Calculated properties

According to PBEsol, Li6CdGa5 (P3m1) has a density of 4.536 g/cm³, a lattice constant a of 4.419 Å, a lattice constant c of 10.88 Å and a mean distance from the Ga site to its first shell of neighbours of 2.841 Å.

According to PBEsol, MoSi (P213) has a density of states within about 0.2 eV of the Fermi level of 0.667 states/eV per atom.